First-principles data

HSE06 (partly with r2SCAN force constants) + T-matrix and Boltzmann transport run on aluminum nitride (AlN), C incorporated on the Al sublattice, neutral, off-center C, 1 unpaired electron, defect concentration 1×10²⁰ cm⁻³, directionally averaged (remark: the same calculation in r2SCAN missed its lab check; leaves out scattering by the defect's spin or reorientation) finished: LTC at 300 K with a 20 nm boundary MFP = 28.5 W/mK, LTC at 300 K with a 100 nm boundary MFP = 61.4 W/mK, LTC at 300 K with a 1000 nm boundary MFP = 117 W/mK
DFT (PBEsol) run on Ti at the coincidence interface of Ru(0001) with Si-terminated 3C-SiC(111), one solute atom per 0.76 nm², matched at 4:3 surface cells, rotated by 30°, SiC strained by 1.4% and 1.4% (remark: the same calculation in r2SCAN missed its lab check; an idealized interface, with no sites tried inside the SiC; a lower, rearranged form on a fracture surface isn't counted) finished: ΔW_sep per solute atom (Rice-Wang), solute on the Ru fracture surface, negative for embrittlement = 0.54 eV
LC-ωPBE-D3(BJ)/SMD//B3LYP-D4 with no outer waters and a literature proton hydration energy run on the aqueous equilibrium [Ni(C2H5O7P2)(H2O)4]⁻ ⇌ [Ni(C2H4O7P2)(H2O)4]²⁻ + H⁺, ligand, in any protonation state: 1-hydroxyethane-1,1-diphosphonate (remark: the same calculation in ωB97M-V/SMD missed its lab check; the method's mean absolute error on like measurements is 4.1 log units) finished: ionisation constant pKa at 25 °C = 10.8
LC-ωPBE-D3(BJ)/SMD//B3LYP-D4 run on aqueous-phase water attack that breaks the Si-N bond of the Si oxynitride model cluster Si(OSiH3)3-NHSiH3, associative pathway in pure water, 3 extra explicit H2O (remark: this method missed its lab check; the change with temperature is unreliable; ωB97M-V's Si-N barriers are far below those from measured etch rates) finished: per-bond log10 TST rate (rate in s⁻¹) in water alone at T = 80 °C = -0.3, per-bond log10 TST rate (rate in s⁻¹) in water alone at T = 160 °C = 0.1
rev-vdW-DF2 run on bare Cu2O(111) surface, ordered monolayer of the carboxylic acid C7H5F9O2 (R-COOH → RCOO* + H*, R = 1H,1H,2H,2H-perfluorohexyl, H* on a surface anion), coverage 3.23 molecules nm⁻², 1 per surface cell (remark: not checked against measurements; a non-stoichiometric surface may be more stable; protons moved, so the layer isn't quite the equation's product; includes a rearrangement of the surface) finished: grafting energy per molecule from the vapour onto the ungrafted surface (favourable when negative) = -1.96 eV, reaction energy per unit area relative to the uncoated surface and gas-phase molecules (negative = favorable) = -6.3 eV/nm²
rev-vdW-DF2 on r2SCAN+rVV10 geometries run on glassy HfSiO4, one H2 molecule, guest in the most stable position of one cell, its centre 3.12 Å from the nearest atom of the empty glass, nearest guest–host pair H–O at 2.76 Å (remark: not checked against measurements; a learned potential made the glass) finished: gas insertion energy E_ins (w.r.t. the free gas, negative for binding) = -0.17 eV
HSE06 ΔSCF on r2SCAN geometries run on a-InGaZnO4 at a low density of 4.75 g/cm³, O atom (neighbours Zn at 1.94 Å (which has 4 O), In at 2.03 Å (5 O), In at 2.08 Å (3 O); 3.32 Å from the defect) at interstitial H (charge -1; as H on metal; nearest metals In at 1.7 Å, Zn at 2.8 Å, Ga at 3.6 Å and Ga at 3.8 Å) (remark: not checked against measurements; a learned potential made the glass; usually not the lowest form at this charge; without the cell's charged background, about 0.2 eV higher per unit of positive charge) finished: O 1s XPS binding energy shift vs. the mean over O atoms in the defect-free film = -0.62 eV
RPBE//r2SCAN+rVV10 run on Cl-covered Ir(111) (5.9 Cl atoms per nm² on the terrace), etch step *IrCl3 + *Cl → IrCl4(g) (the Ir is an adatom, and takes Cl from the terrace), surface area of 1.02 nm² per cell (remark: not checked against measurements; the open-shell product is less sure) finished: overall activation barrier including product desorption (maximum energy increase from any state to a subsequent one) = 1.87 eV